{"compound": "CaMgSn", "space_group": "P-62m", "system": "at 300 K", "method": "r2SCAN meta-GGA", "κ_ph [W m⁻¹ K⁻¹]": 3.4, "isotopically pure lattice thermal conductivity [W m⁻¹ K⁻¹]": 3.5, "lattice thermal conductivity κ_L for 100 nm grains [W m⁻¹ K⁻¹]": 2.1, "lattice thermal diffusivity α_L [mm²/s]": 2.3, "heat capacity at constant volume (C_v) [MJ/(m³ K)]": 1.48, "heat-capacity-weighted anharmonic linewidth-to-frequency ratio in percent": 1.1}
{"compound": "BeS", "space_group": "No. 186", "system": "T = 600 K", "method": "r2SCAN meta-GGA", "κ_ph [W m⁻¹ K⁻¹]": 41, "isotopically pure lattice thermal conductivity [W m⁻¹ K⁻¹]": 42, "lattice thermal conductivity κ_L for 100 nm grains [W m⁻¹ K⁻¹]": 25, "lattice thermal diffusivity α_L [mm²/s]": 16, "heat capacity at constant volume (C_v) [MJ/(m³ K)]": 2.63, "heat-capacity-weighted anharmonic linewidth-to-frequency ratio in percent": 0.91}
{"compound": "SrHgO2", "space_group": "R-3m", "system": "at 300 K", "method": "r2SCAN meta-GGA", "lattice thermal conductivity along the a axis [W m⁻¹ K⁻¹]": 9.8, "lattice contribution to the b-axis thermal conductivity [W m⁻¹ K⁻¹]": 9.8, "κ_ph ∥ c [W m⁻¹ K⁻¹]": 16}
{"compound": "CrVO4-type VPO4", "system": "T = 600 K", "method": "r²SCAN+U", "κ_ph [W m⁻¹ K⁻¹]": 9.8, "isotopically pure lattice thermal conductivity [W m⁻¹ K⁻¹]": 9.8, "lattice thermal conductivity κ_L for 100 nm grains [W m⁻¹ K⁻¹]": 7.3, "lattice thermal diffusivity α_L [mm²/s]": 3.0, "heat capacity at constant volume (C_v) [MJ/(m³ K)]": 3.32, "heat-capacity-weighted anharmonic linewidth-to-frequency ratio in percent": 2.0}
{"compound": "NiHfCl6", "space_group": "P-31c", "system": "at 600 K", "method": "r²SCAN+U+rVV10", "κ_ph [W m⁻¹ K⁻¹]": 1.1, "isotopically pure lattice thermal conductivity [W m⁻¹ K⁻¹]": 1.1, "lattice thermal conductivity κ_L for 100 nm grains [W m⁻¹ K⁻¹]": 0.96, "lattice thermal diffusivity α_L [mm²/s]": 0.65, "heat capacity at constant volume (C_v) [MJ/(m³ K)]": 1.69, "heat-capacity-weighted anharmonic linewidth-to-frequency ratio in percent": 5.7}
{"compound": "Nd2SiO4Se", "space_group": "No. 57", "system": "T = 600 K", "method": "r2SCAN meta-GGA", "lattice thermal conductivity along the a axis [W m⁻¹ K⁻¹]": 1.3, "lattice contribution to the b-axis thermal conductivity [W m⁻¹ K⁻¹]": 1.8, "κ_ph ∥ c [W m⁻¹ K⁻¹]": 1.3}
{"compound": "BiCa2Na3O6", "space_group": "No. 70", "system": "T = 300 K", "method": "r2SCAN meta-GGA", "κ_ph [W m⁻¹ K⁻¹]": 3.9, "isotopically pure lattice thermal conductivity [W m⁻¹ K⁻¹]": 3.9, "lattice thermal conductivity κ_L for 100 nm grains [W m⁻¹ K⁻¹]": 2.5, "lattice thermal diffusivity α_L [mm²/s]": 1.5, "heat capacity at constant volume (C_v) [MJ/(m³ K)]": 2.61, "heat-capacity-weighted anharmonic linewidth-to-frequency ratio in percent": 2.1}
{"compound": "Cu5O10As2", "space_group": "No. 2", "system": "T = 300 K", "method": "r2SCAN meta-GGA", "lattice thermal conductivity along the a axis [W m⁻¹ K⁻¹]": 3.0, "lattice contribution to the b-axis thermal conductivity [W m⁻¹ K⁻¹]": 2.3, "κ_ph ∥ c [W m⁻¹ K⁻¹]": 2.2}
{"compound": "AlIn4AgTe8", "space_group": "No. 111", "system": "T = 300 K", "method": "r²SCAN+rVV10", "lattice thermal conductivity along the a axis [W m⁻¹ K⁻¹]": 2.1, "lattice contribution to the b-axis thermal conductivity [W m⁻¹ K⁻¹]": 2.1, "κ_ph ∥ c [W m⁻¹ K⁻¹]": 1.1}
{"compound": "Yb(OH)2Cl", "space_group": "P21/m", "system": "at 300 K", "method": "r²SCAN+rVV10", "lattice thermal conductivity along the a axis [W m⁻¹ K⁻¹]": 4.7, "lattice contribution to the b-axis thermal conductivity [W m⁻¹ K⁻¹]": 7.6, "κ_ph ∥ c [W m⁻¹ K⁻¹]": 3.1}
{"compound": "Cr4InMgSe8", "space_group": "No. 216", "system": "T = 300 K", "method": "r2SCAN meta-GGA", "remark": "metallic, and in good metals electrons carry most of the heat; the lattice part leaves out scattering by electrons, so may be too high", "κ_ph [W m⁻¹ K⁻¹]": 6.2, "isotopically pure lattice thermal conductivity [W m⁻¹ K⁻¹]": 6.3, "lattice thermal conductivity κ_L for 100 nm grains [W m⁻¹ K⁻¹]": 3.3, "lattice thermal diffusivity α_L [mm²/s]": 3.6, "heat capacity at constant volume (C_v) [MJ/(m³ K)]": 1.72, "heat-capacity-weighted anharmonic linewidth-to-frequency ratio in percent": 1.0}
{"compound": "ScLa3O6", "space_group": "No. 148", "system": "T = 300 K", "method": "r2SCAN meta-GGA", "κ_ph [W m⁻¹ K⁻¹]": 5.4, "isotopically pure lattice thermal conductivity [W m⁻¹ K⁻¹]": 5.4, "lattice thermal conductivity κ_L for 100 nm grains [W m⁻¹ K⁻¹]": 3.2, "lattice thermal diffusivity α_L [mm²/s]": 2.5, "heat capacity at constant volume (C_v) [MJ/(m³ K)]": 2.12, "heat-capacity-weighted anharmonic linewidth-to-frequency ratio in percent": 2.7}